Q: What does r²SCAN give for Ca2TaNb3Ru6 (I4mm)?
A: The density of states within about 0.4 eV of the Fermi level is 0.582 states/eV per atom, the shear modulus (Hill average) is 77.32 GPa, the Young's modulus (Hill average) is 196.1 GPa, the energy of mixing from CaNb2Ru3 and CaTa2Ru3 in the P4/mmm structure is 0.585 meV/atom, the Poisson's ratio (Hill average) is 0.268 and the longitudinal speed of sound in a polycrystal is 5.145 km/s.

Q: What does PBEsol give for the Ti8Zn (001) surface (I4/mmm) (3.9 Å film)?
A: The density of states within about 0.2 eV of the Fermi level is 1.131 states/eV per atom.